Computed values

Within MS0, YAgSe₂ (space group Pmm2, #25) is found to have a me* of 0.67 mₑ.
Within r2SCAN, Na₂HgSiTe₄ (space group I4̄2m, #121) is found to have a me* of 0.16 mₑ.
Fr4Na4TeSe3 (space group I4mm) was studied in TASK, where its me* equals 0.28 mₑ.
Within r2SCAN, Hg3Zn5S8 (space group P3m1) is found to have a me* of 0.14 mₑ.